r2SCAN+rVV10 gives rhombohedral K₃Tl₄AgCl₈ (space group R-3m) a mean Bader charge (K) of 0.84 e, a mean Bader charge (Tl) of 0.72 e, a mean Bader charge (Ag) of 0.63 e and a mean Bader charge (Cl) of -0.75 e.
r2SCAN meta-GGA gives YPd2Ga3 (space group Cmcm) a mean Bader charge (Y) of 1.71 e, a mean Bader charge (Pd) of -0.85 e and a mean Bader charge (Ga) of 0.00 e.
r2SCAN meta-GGA gives Sr2Rh3PtSn4 (space group P-4m2) a mean Bader charge (Sr) of 1.43 e, a mean Bader charge (Rh) of -0.98 e, a mean Bader charge (Pt) of -1.13 e and a mean Bader charge (Sn) of 0.31 e.
r2SCAN meta-GGA gives hexagonal LuNi₄B (space group P6/mmm) a mean Bader charge (Lu) of 1.67 e, a mean Bader charge (Ni) of -0.34 e and a mean Bader charge (B) of -0.32 e.
r2SCAN+rVV10 gives orthorhombic MgBr₂·H₂O (space group Pnma) a mean Bader charge (Mg) of 1.73 e, a mean Bader charge (O) of -1.31 e, a mean Bader charge (H) of 0.62 e and a mean Bader charge (Br) of -0.83 e.
r2SCAN meta-GGA gives monoclinic YCd₄O(BO₃)₃ (space group Cm) a mean Bader charge (Y) of 2.28 e, a mean Bader charge (Cd) of 1.37 e, a mean Bader charge (B) of 2.40 e and a mean Bader charge (O) of -1.50 e.
r2SCAN meta-GGA predicts that monoclinic Sr₃AgAl₃ (space group C2/m) has a mean Bader charge (Sr) of 1.28 e, a mean Bader charge (Ag) of -1.30 e and a mean Bader charge (Al) of -0.85 e.
r2SCAN+U gives hexagonal Sr₄Mn₃Ge₃O₁₅ (space group P6₃/m) a mean Bader charge (Sr) of 1.65 e, a mean Bader charge (Mn) of 1.91 e, a mean Bader charge (Ge) of 2.41 e and a mean Bader charge (O) of -1.31 e.
r2SCAN meta-GGA predicts that YFe3CoB (space group P6/mmm) has a mean Bader charge (Y) of 1.66 e, a mean Bader charge (Fe) of -0.05 e, a mean Bader charge (Co) of -0.53 e and a mean Bader charge (B) of -0.97 e.
r2SCAN meta-GGA gives tetragonal Y₄Mg₃Au (space group P4/mmm) a mean Bader charge (Y) of 1.19 e, a mean Bader charge (Mg) of -0.85 e and a mean Bader charge (Au) of -2.23 e.
r2SCAN+U predicts that BaMn2(PO4)2 (space group I41/acd) has a mean Bader charge (Ba) of 1.67 e, a mean Bader charge (Mn) of 1.58 e, a mean Bader charge (P) of 3.86 e and a mean Bader charge (O) of -1.57 e.
r2SCAN meta-GGA gives BaMg2PdAl (space group P4/mmm) a mean Bader charge (Ba) of 0.94 e, a mean Bader charge (Mg) of 1.22 e, a mean Bader charge (Pd) of -4.09 e and a mean Bader charge (Al) of 0.71 e.
r2SCAN meta-GGA predicts that LiSc2TaN4 (space group Fmm2) has a mean Bader charge (Li) of 0.89 e, a mean Bader charge (Sc) of 1.90 e, a mean Bader charge (Ta) of 2.54 e and a mean Bader charge (N) of -1.81 e.
r2SCAN meta-GGA predicts that monoclinic Ba₃O₂(PO₄) (space group Cm) has a mean Bader charge (Ba) of 1.61 e, a mean Bader charge (P) of 3.83 e and a mean Bader charge (O) of -1.44 e.
r2SCAN meta-GGA predicts that orthorhombic HfCu₆Al (space group Pmm2) has a mean Bader charge (Hf) of 1.56 e, a mean Bader charge (Cu) of -0.53 e and a mean Bader charge (Al) of 1.61 e.
r2SCAN+U gives tetragonal Ca₂YbCu₂O₄Cl₂ (space group I4/mmm) a mean Bader charge (Ca) of 1.60 e, a mean Bader charge (Yb) of 1.95 e, a mean Bader charge (Cu) of 0.90 e, a mean Bader charge (O) of -1.32 e and a mean Bader charge (Cl) of -0.82 e.
r2SCAN meta-GGA gives triclinic Ni₄Pt₂Ga (space group P1) a mean Bader charge (Ni) of 0.13 e, a mean Bader charge (Pt) of -0.59 e and a mean Bader charge (Ga) of 0.65 e.
r2SCAN meta-GGA gives cubic La₇Sn (space group Fm-3m) a mean Bader charge (La) of 0.27 e and a mean Bader charge (Sn) of -1.87 e.
r2SCAN+rVV10 gives orthorhombic Cs₂BeSe₂ (space group Cmmm) a mean Bader charge (Cs) of 0.79 e, a mean Bader charge (Be) of 1.58 e and a mean Bader charge (Se) of -1.58 e.
r2SCAN meta-GGA gives monoclinic FeNi₂ (space group C2/m) a mean Bader charge (Fe) of 0.44 e and a mean Bader charge (Ni) of -0.22 e.
r2SCAN+rVV10 predicts that Cs2BeHfSe4 (space group Fddd) has a mean Bader charge (Cs) of 0.82 e, a mean Bader charge (Be) of 1.61 e, a mean Bader charge (Hf) of 1.92 e and a mean Bader charge (Se) of -1.29 e.
r2SCAN meta-GGA predicts that RbTlGa2F8 (space group I-4) has a mean Bader charge (Rb) of 0.93 e, a mean Bader charge (Tl) of 0.93 e, a mean Bader charge (Ga) of 2.14 e and a mean Bader charge (F) of -0.77 e.
r2SCAN+U predicts that AgMo3O6(PO4)2 (space group P21/m) has a mean Bader charge (Ag) of 0.86 e, a mean Bader charge (Mo) of 2.81 e, a mean Bader charge (P) of 3.91 e and a mean Bader charge (O) of -1.22 e.
r2SCAN meta-GGA gives orthorhombic Ce₃NS₃ (space group Pnma) a mean Bader charge (Ce) of 1.87 e, a mean Bader charge (N) of -1.63 e and a mean Bader charge (S) of -1.32 e.